First-principles data

The reaction H2 → H* + H* on OH-covered Cu2O(100) (5.6 bridging OH per nm²), a model for native Cu oxide (1.43 nm² cell, gas at 10 Pa) was studied in transition-state theory on r2SCAN+rVV10 (remark: this method missed its lab check on barriers; a higher saddle may lie on the way; a lower path may exist; the product can fall back, so it assumes a further step that takes 1 s; with estimated vibrations), where its log10 of net reaction events per site per second at 150 °C, disregarding competing reactions equals -12.5, its log10 of net reaction events per site per second at 250 °C, disregarding competing reactions equals -11.3, its log10 of net reaction events per site per second at 350 °C, disregarding competing reactions equals -11.4 and its log10 of net reaction events per site per second at 450 °C, disregarding competing reactions equals -11.5.

Within ωB97M-V without VV10//ωB97X-D3(BJ), gaseous Co(iPr-amd) (name: (N,N'-diisopropylacetamidinato)cobalt) (remark: not checked against measurements) is found to have a rotationally averaged electronic polarisability in the static limit of 22.8 Å3.

the gas-phase dissociation Ni(OMe)⁺ → Ni⁺ + OCH3 was studied in ωB97M-V//ωB97X-D3(BJ) (remark: not checked against measurements; the double hybrid and the other functionals disagree), where its energy of dissociation at 0 K equals 2.42 eV.

Within transition-state theory on RPBE//r2SCAN+rVV10, the etch step H2O2(g) → H2O (near the surface, with no covalent bond to it) + O (on its neighbour Si and the site's own Si), with the surface's Si-Si (the named bond) parted (the first reaction of H2O2 near the Si-Si back bond of (*Si)2(*SiH)SiF) on (2×1)-reconstructed Si(100) carrying one H on every dimer atom (1.18 nm² cell) (remark: r2SCAN+rVV10 missed its lab check on barriers; another bond may react more easily) is found to have a log10 of the reaction rate per free site (s⁻¹) from the gas at 1 Torr and 25 °C of -12.2, a log10 of the reaction rate per free site (s⁻¹) from the gas at 1 Torr and 250 °C of -6.2 and a log10 of the reaction rate per free site (s⁻¹) from the gas at 1 Torr and 600 °C of -2.8.

Bis(ethylcyclopentadienyl)ruthenium adsorbed on a full inhibitor layer of acetylacetone (enol) (bound by Hacac + OH* → C5H7O2* + H2O; 3.0 per nm²), less one molecule per cell, on hydroxylated m-ZrO2(-111) with 4.5 bridging OH/nm² (1.33 nm² cell, gas at 10 Pa) was studied in transition-state theory on r2SCAN+rVV10 (remark: not checked against measurements; the reference layer relaxed to a lower form; with estimated vibrations), where its log10 of the equilibrium fractional coverage by the intact molecule at 250 °C, ignoring reactions equals -6.4.

Within r2SCAN on HSE06 geometries, Ta at an interstitial site in m-HfO2 (charge -2, spin 1/2, about C1 symmetry) (remark: this charge is never the stable one) is found to have a net spin magnetization summed over all Hf sites of 0.20 electrons, a net spin magnetization summed over all O sites of 0.31 electrons and a net spin magnetization summed over all Ta sites of 0.49 electrons.

the (30-35)[1-210] symmetric tilt grain boundary in hcp Ru was studied in r2SCAN meta-GGA (remark: not checked against measurements), where its interfacial work of separation equals 5.12 J m⁻².

La diffusion via vacancies in Al3Sc (space group #221) (on Al's site, paired with a vacancy of Al, rich limits set by the pure elements or spontaneous vacancies, ignoring other compounds) was studied in PBEsol on r2SCAN geometries (remark: the same calculation in r2SCAN missed its lab check; diffusion in real samples may be far faster), where its activation energy of diffusion with equilibrium vacancies, Al-rich equals 2.37 eV and its activation energy of diffusion with equilibrium vacancies, Sc-rich equals 1.74 eV.

Within r2SCAN+rVV10//rev-vdW-DF2, Ta((CH3)3CNH)(NH2) adsorbed on N-terminated ε-TaN(10-11) (remark: the same calculation in rev-vdW-DF2 missed its lab check) is found to have a ΔE_f [Ta(s), CH4(g), NH3(g), H2(g) reference] of 0.08 eV.

Within binary-encounter-Bethe (BEB) theory on Hartree-Fock orbitals with an ωB97M-V threshold, gaseous WOCl4(SMe2) (name: tetrachloro(dimethyl sulfide)oxotungsten) (remark: not checked against measurements; Hartree-Fock's electronic state may differ from DFT's) is found to have a total electron ionization cross section at 70 eV of 25.4 Å², a total electron ionization cross section at 100 eV of 24.8 Å², a total electron ionization cross section at 200 eV of 19.6 Å², a total electron ionization cross section at 500 eV of 11.5 Å² and a total electron ionization cross section at 1000 eV of 6.96 Å².

gaseous SeEt2 (name: diethylselenium) was studied in ωB97M-V//ωB97X-D3(BJ) (remark: not checked against measurements; the ion is at best metastable), where its adiabatic electron affinity (anion is a weakly bound complex of fragments) equals -0.64 eV and its VDE (fragmented anion, loosely held together) equals 1.91 eV.

(Ca, Ta) co-doped layered hexagonal AlN with 25% Ca and 12.5% Ta on the cation sites, layers held flat (stress-free, one quasi-random Al30Ca12Ta6N48 cell) was studied in r2SCAN meta-GGA (remark: not checked against measurements), where its energy relative to the wurtzite phase equals 167.8 meV per formula unit.

Within rev-vdW-DF2//r2SCAN+rVV10, the reaction O-H* + Ru(tmm)(CO)3 → O-Ru(CO)3(tmm·H)* (Ru(tmm)(CO)3 = tricarbonyl(trimethylenemethane)ruthenium) on amorphous MoO3 with 4.1 OH/nm² (model of the native oxide on Mo) (1.46 nm² cell) (remark: r2SCAN+rVV10 missed its lab check on barriers; one patch of a glass that a learned potential made) is found to have an activation energy E_a referenced to the adsorbed state of 0.84 eV and a TS energy relative to separated reactants of 0.18 eV.

the gas-phase reaction MoOCl4 + HOSiH2OSiH2OH → Mo(OSiH2OSiH2OH)(OH)Cl4 (second reactant: a molecular model of a pair of neighbouring silanols; surface modeled: silica) was studied in PBE0-D3(BJ)//ωB97X-D3(BJ) (ωB97X-V for some structures) (remark: not checked against measurements; a proton relay through the neighboring OH wasn't searched, and can be far lower), where its ΔH‡(298 K) relative to separated reactants on the singlet surface equals 79.3 kJ/mol.

the first saddle point on the reaction path for Si–Ge bond rupture by HF in water-solvated SiH2F-GeH3 (cluster model for SiGe) (3 further explicit waters, etchant at 1 mol/L, associative path; at this point: Si-F forms and H transfer) was studied in B3LYP-D4/C-PCM, where its Si–Ge distance to the leaving group equals 2.388 Å, its imaginary-mode frequency ν_i (magnitude) equals 86 cm-1, its length of the forming Si–F bond equals 2.346 Å and its entering group–reaction centre–leaving group angle equals 81 deg.

Within r2SCAN meta-GGA, an O atom (bonded to 2 In and 1 Ga; 2.87 Å from the defect) at an O vacancy holding one H (charge -1; as H on metal; the missing O was bonded to 1 In and 2 Ga; nearest metals Ga at 1.6 Å, In at 2.1 Å, Ga at 2.5 Å, Zn at 3.4 Å and In at 3.5 Å) in InGaZnO4 in a low-density amorphous state at 5.53 g/cm³ (remark: not checked against measurements; a learned potential made the glass; metals trap two of the electrons, and in HSE06 such forms are almost never as stable as charge +1; includes a lasting rearrangement of the glass; without the cell's charged background, about 0.2 eV higher per unit of positive charge; with the core hole its sign may differ) is found to have an O 1s XPS binding energy shift (initial-state approximation) referenced to the mean of all O sites in the defect-free film of 0.25 eV and an initial-state ΔBE(O 1s) vs. the same atom without the defect of -0.14 eV.